## Pt₂AgSn₄ [R3̄m]
r²SCAN results
stiffness matrix element C11: 130 GPa
stiffness matrix element C12: 76.2 GPa
stiffness matrix element C13: 64.5 GPa
stiffness matrix element C33: 163 GPa
stiffness matrix element C44: 26.4 GPa
stiffness matrix element C14: -6.5 GPa

## V6Mo [C2/m]
r²SCAN results
stiffness matrix element C46: -17.6 GPa

## CuAlTeS [Cc]
r²SCAN results
stiffness matrix element C46: -1.0 GPa

## HfTiO4 [P21212]
r²SCAN results
stiffness matrix element C44: 86.2 GPa
stiffness matrix element C55: 93.1 GPa
stiffness matrix element C66: 122 GPa